Simulation summary

tetragonal La2MgNi2 (space group P4/mbm), geometry optimized at the r²SCAN level by PBEsol => (ρ₀λ)_a, constant mean free path 19.7 ×10⁻¹⁶ Ω m², ρ₀λ product along c (constant mean free path approximation) 14.4 ×10⁻¹⁶ Ω m², ρ_0λ from the directionally averaged conductivity in the constant-mean-free-path approximation 17.5 ×10⁻¹⁶ Ω m²
cubic LiRhAl2 (space group Fm-3m) by LAK (remark: not checked against measurements) => resistivity–mean free path product, constant-λ approximation 8.37 ×10⁻¹⁶ Ω m²
ZrCo2Si2 (space group I4/mmm), r2SCAN structure by LAK => (ρ₀λ)_a, constant mean free path 17.2 ×10⁻¹⁶ Ω m², ρ₀λ product along c (constant mean free path approximation) 9.20 ×10⁻¹⁶ Ω m², ρ_0λ from the directionally averaged conductivity in the constant-mean-free-path approximation 13.3 ×10⁻¹⁶ Ω m²
hexagonal Ba5Al5Pb (space group P-6m2), geometry optimized at the r²SCAN level by PBEsol => (ρ₀λ)_a, constant mean free path 44.7 ×10⁻¹⁶ Ω m², ρ₀λ product along c (constant mean free path approximation) 36.3 ×10⁻¹⁶ Ω m², ρ_0λ from the directionally averaged conductivity in the constant-mean-free-path approximation 41.5 ×10⁻¹⁶ Ω m²
hexagonal PbNb3S6 (space group P63/mcm), geometry optimized at the r²SCAN level by HSE06 => (ρ₀λ)_a, constant mean free path 26.6 ×10⁻¹⁶ Ω m², ρ₀λ product along c (constant mean free path approximation) 726 ×10⁻¹⁶ Ω m², ρ_0λ from the directionally averaged conductivity in the constant-mean-free-path approximation 39.1 ×10⁻¹⁶ Ω m²
Pd3Pb2Te2 (space group Pmmn), r2SCAN structure, axes a < c < b by r2SCAN with spin–orbit coupling => (ρ₀λ)_a, constant mean free path 30.8 ×10⁻¹⁶ Ω m², ρ₀λ product along b (constant mean free path approximation) 28.2 ×10⁻¹⁶ Ω m², ρ₀λ product along c (constant mean free path approximation) 52.9 ×10⁻¹⁶ Ω m², ρ_0λ from the directionally averaged conductivity in the constant-mean-free-path approximation 34.6 ×10⁻¹⁶ Ω m²
C40 tantalum disilicide by r2SCAN with spin–orbit coupling (remark: not checked against measurements) => (ρ₀λ)_a, constant mean free path 19.5 ×10⁻¹⁶ Ω m², ρ₀λ product along c (constant mean free path approximation) 21.2 ×10⁻¹⁶ Ω m², directionally averaged resistivity–mean free path product, constant-λ approximation 20.0 ×10⁻¹⁶ Ω m²
hcp cadmium, geometry optimized at the r²SCAN level by r2SCAN => (ρ₀λ)_a, constant mean free path 12.3 ×10⁻¹⁶ Ω m², ρ₀λ product along c (constant mean free path approximation) 12.5 ×10⁻¹⁶ Ω m², ρ_0λ from the directionally averaged conductivity in the constant-mean-free-path approximation 12.4 ×10⁻¹⁶ Ω m²
hcp ruthenium (space group P63/mmc) by TASK (remark: not checked against measurements) => (ρ₀λ)_a, constant mean free path 5.01 ×10⁻¹⁶ Ω m², ρ₀λ product along c (constant mean free path approximation) 3.74 ×10⁻¹⁶ Ω m², directionally averaged resistivity–mean free path product, constant-λ approximation 4.50 ×10⁻¹⁶ Ω m²
hexagonal Mg3Pt (space group P63/mmc), geometry optimized at the r²SCAN level by LAK => (ρ₀λ)_a, constant mean free path 11.3 ×10⁻¹⁶ Ω m², ρ₀λ product along c (constant mean free path approximation) 10.5 ×10⁻¹⁶ Ω m², ρ_0λ from the directionally averaged conductivity in the constant-mean-free-path approximation 11.0 ×10⁻¹⁶ Ω m²
rhombohedral Y2Rh3Ge (space group R-3m), geometry optimized at the r²SCAN level by LAK => (ρ₀λ)_a, constant mean free path 19.9 ×10⁻¹⁶ Ω m², ρ₀λ product along c (constant mean free path approximation) 8.29 ×10⁻¹⁶ Ω m², ρ_0λ from the directionally averaged conductivity in the constant-mean-free-path approximation 13.6 ×10⁻¹⁶ Ω m²
AgMo6Se8 (space group R-3), r2SCAN structure by LAK => (ρ₀λ)_a, constant mean free path 41.9 ×10⁻¹⁶ Ω m², ρ₀λ product along c (constant mean free path approximation) 36.5 ×10⁻¹⁶ Ω m², ρ_0λ from the directionally averaged conductivity in the constant-mean-free-path approximation 40.0 ×10⁻¹⁶ Ω m²
B2 AuCd by RPBE (remark: not checked against measurements; the lattice has imaginary phonons at 295 K in one or more functionals) => resistivity–mean free path product, constant-λ approximation 9.56 ×10⁻¹⁶ Ω m²
tetragonal NbRh (space group P4/mmm), geometry optimized at the r²SCAN level by HSE06 (remark: the lattice has imaginary phonons at 295 K in one or more functionals) => (ρ₀λ)_a, constant mean free path 5.95 ×10⁻¹⁶ Ω m², ρ₀λ product along c (constant mean free path approximation) 5.75 ×10⁻¹⁶ Ω m², ρ_0λ from the directionally averaged conductivity in the constant-mean-free-path approximation 5.88 ×10⁻¹⁶ Ω m²
full-Heusler LuPd2Sn, geometry optimized at the r²SCAN level by r2SCAN => resistivity–mean free path product, constant-λ approximation 13.8 ×10⁻¹⁶ Ω m²
IrTe2 (space group C2/m), r2SCAN structure, axes b < c < a by PBEsol => ρ_0λ from the directionally averaged conductivity in the constant-mean-free-path approximation 55.5 ×10⁻¹⁶ Ω m²
α-ThSi2-type lanthanum disilicide, geometry optimized at the r²SCAN level by r2SCAN with spin–orbit coupling => (ρ₀λ)_a, constant mean free path 13.9 ×10⁻¹⁶ Ω m², ρ₀λ product along c (constant mean free path approximation) 15.4 ×10⁻¹⁶ Ω m², ρ_0λ from the directionally averaged conductivity in the constant-mean-free-path approximation 14.4 ×10⁻¹⁶ Ω m²
YRuSi (space group Pnma), r2SCAN structure, axes b < a < c by LAK => (ρ₀λ)_a, constant mean free path 30.8 ×10⁻¹⁶ Ω m², ρ₀λ product along b (constant mean free path approximation) 12.0 ×10⁻¹⁶ Ω m², ρ₀λ product along c (constant mean free path approximation) 16.9 ×10⁻¹⁶ Ω m², ρ_0λ from the directionally averaged conductivity in the constant-mean-free-path approximation 17.2 ×10⁻¹⁶ Ω m²
hexagonal cesium (Cs) (space group P63/mmc), geometry optimized at the r²SCAN level by PBEsol => (ρ₀λ)_a, constant mean free path 32.9 ×10⁻¹⁶ Ω m², ρ₀λ product along c (constant mean free path approximation) 32.1 ×10⁻¹⁶ Ω m², ρ_0λ from the directionally averaged conductivity in the constant-mean-free-path approximation 32.6 ×10⁻¹⁶ Ω m²
nickeline (NiAs) (space group P63/mmc) by RPBE (remark: not checked against measurements; the lattice has imaginary phonons at 295 K in one or more functionals) => (ρ₀λ)_a, constant mean free path 8.39 ×10⁻¹⁶ Ω m², ρ₀λ product along c (constant mean free path approximation) 7.92 ×10⁻¹⁶ Ω m², directionally averaged resistivity–mean free path product, constant-λ approximation 8.23 ×10⁻¹⁶ Ω m²
tetragonal Nb5Pd4P4 (space group I4/m), geometry optimized at the r²SCAN level by r2SCAN with spin–orbit coupling => (ρ₀λ)_a, constant mean free path 24.4 ×10⁻¹⁶ Ω m², ρ₀λ product along c (constant mean free path approximation) 22.7 ×10⁻¹⁶ Ω m², ρ_0λ from the directionally averaged conductivity in the constant-mean-free-path approximation 23.8 ×10⁻¹⁶ Ω m²
B2 ScPt (space group Pm-3m), geometry optimized at the r²SCAN level by PBEsol (remark: the lattice has imaginary phonons at 295 K in one or more functionals) => resistivity–mean free path product, constant-λ approximation 7.34 ×10⁻¹⁶ Ω m²
delta-Ni2Al3 (space group P-3m1), geometry optimized at the r²SCAN level by HSE06 => (ρ₀λ)_a, constant mean free path 11.9 ×10⁻¹⁶ Ω m², ρ₀λ product along c (constant mean free path approximation) 18.9 ×10⁻¹⁶ Ω m², ρ_0λ from the directionally averaged conductivity in the constant-mean-free-path approximation 13.6 ×10⁻¹⁶ Ω m²
orthorhombic CaPtAl (space group Pnma), r2SCAN-relaxed structure, b < a < c by r2SCAN => (ρ₀λ)_a, constant mean free path 17.8 ×10⁻¹⁶ Ω m², ρ₀λ product along b (constant mean free path approximation) 10.1 ×10⁻¹⁶ Ω m², ρ₀λ product along c (constant mean free path approximation) 34.5 ×10⁻¹⁶ Ω m², ρ_0λ from the directionally averaged conductivity in the constant-mean-free-path approximation 16.3 ×10⁻¹⁶ Ω m²